We ran transition-state theory on r²SCAN+rVV10 on the reaction O-H* + RuO4 → O-RuO3(OH)* at a full inhibitor layer of butylphosphonic acid (bound by BuPO3H2 + OH* → PC4H10O3* + H2O; 3.4 per nm²) on amorphous SiO2 surface bearing 4.1 OH groups per nm² (1.45 nm² surface unit cell, gas-phase pressure of 10 Pa) (remark: not checked against measurements; one patch of a glass that a learned potential made; the slab has a lower form; with estimated vibrations) and found that its log10 of the attempt frequency for reaction from the adsorbed state in s⁻¹ at 250 °C is 11.2 and its lg(k/s⁻¹) for the reaction starting from the adsorbed state, 250 °C is -6.5.
We ran transition-state theory on r²SCAN+rVV10 on the reaction N-H* + Ru(tmm)(CO)3 → N-Ru(CO)3(tmm·H)* (Ru(tmm)(CO)3 = tricarbonyl(trimethylenemethane)ruthenium) at a full inhibitor layer of butanoic acid (bound by nPrCOOH + NH2* → C4H7O2* + NH3; 4.3 per nm²) on NH2/NH-terminated amorphous Si3N4 (4.3 NH2/nm², 4.3 NH/nm²) (1.16 nm² surface unit cell, gas-phase pressure of 10 Pa) (remark: not checked against measurements; from a constrained structure, not a true saddle; its edge-sharing tetrahedra may be unusually reactive; one patch of a glass that a learned potential made; the slab has a lower form; the true top may be higher; with estimated vibrations) and found that its log10 of the attempt frequency for reaction from the adsorbed state in s⁻¹ at 250 °C is 13.2 and its lg(k/s⁻¹) for the reaction starting from the adsorbed state, 250 °C is -10.1.
When the reaction MoO2Cl2 → MoO2Cl2* (between the inhibitors) at a full inhibitor layer of butyltrihydroxysilane (bound by Si(nBu)(OH)3 → SiC4H11O3* + ½ H2; 5.6 per nm²), less one molecule per cell, on bare TiN(100) slab (1.78 nm² surface unit cell, gas-phase pressure of 10 Pa) is calculated with transition-state theory on r²SCAN+rVV10 (remark: not checked against measurements; from a constrained structure, not a true saddle; the top may be a constrained point on the way into the layer; with estimated vibrations), the log10 of the attempt frequency for reaction from the adsorbed state in s⁻¹ at 400 °C is 14.8 and the lg(k/s⁻¹) for the reaction starting from the adsorbed state, 400 °C is 9.3.
When the reaction RuCpEt(CO)2 → Ru(C5H5)(CO)2* + Et* (RuCpEt(CO)2 = dicarbonyl(cyclopentadienyl)(ethyl)ruthenium) on bare W(110) (1.13 nm² cell, gas at 10 Pa) is calculated with transition-state theory on r²SCAN+rVV10 (remark: this method missed its lab check on sticking probabilities; with estimated vibrations), the log10 of the attempt frequency for reaction from the adsorbed state in s⁻¹ at 250 °C is 13.1 and the lg(k/s⁻¹) for the reaction starting from the adsorbed state, 250 °C is 8.2.
We ran transition-state theory on r²SCAN+rVV10 on the reaction [C4H9S]* + Ru(EtCp)(NC4H4) → EtCp* + [C4H9S]Ru(NC4H4) (Ru(EtCp)(NC4H4) = (ethylcyclopentadienyl)(pyrrolyl)ruthenium) at a full inhibitor layer of butanethiol (bound by BuSH → C4H9S* + ½ H2; 5.7 per nm²) on clean Ru(0001) (1.57 nm² surface unit cell, gas-phase pressure of 10 Pa) (remark: not checked against measurements; a structure isn't fully relaxed; an inhibitor lifts off the surface, over an unknown barrier; from a constrained structure, not a true saddle; its electronic state is in doubt; with estimated vibrations) and found that its log10 of the attempt frequency for reaction from the adsorbed state in s⁻¹ at 250 °C is 12.9 and its lg(k/s⁻¹) for the reaction starting from the adsorbed state, 250 °C is -43.3.
We ran transition-state theory on r²SCAN+rVV10 on the reaction [C5HF6O2]* + MoO2Cl2 → Cl* + [C5HF6O2]MoO2Cl at a full inhibitor layer of hexafluoroacetylacetone (enol) (bound by Hhfac + OH* → C5HO2F6* + H2O; 2.7 per nm²), less one molecule per cell, on amorphous Al2O3 surface bearing 7.2 OH groups per nm² (1.11 nm² surface unit cell, gas-phase pressure of 10 Pa) (remark: not checked against measurements; from a constrained structure, not a true saddle; one patch of a glass that a learned potential made; the constraint may raise the top; the products lie above the transition state; the slab has a lower form; with estimated vibrations) and found that its log10 of the attempt frequency for reaction from the adsorbed state in s⁻¹ at 400 °C is 13.2 and its lg(k/s⁻¹) for the reaction starting from the adsorbed state, 400 °C is 3.2.
When the reaction [C2H5S]* + HfCl4 → Cl* + [C2H5S]HfCl3 at a full inhibitor layer of ethanethiol (bound by EtSH + OH* → C2H5S* + H2O; 3.3 per nm²) on amorphous HfO2 surface bearing 6.7 OH groups per nm² (1.19 nm² surface unit cell, gas-phase pressure of 10 Pa) is calculated with transition-state theory on r²SCAN+rVV10 (remark: not checked against measurements; from a constrained structure, not a true saddle; one patch of a glass that a learned potential made; the constraint may raise the top; the products lie above the transition state; with estimated vibrations), the log10 of the attempt frequency for reaction from the adsorbed state in s⁻¹ at 250 °C is 13.1 and the lg(k/s⁻¹) for the reaction starting from the adsorbed state, 250 °C is 4.4.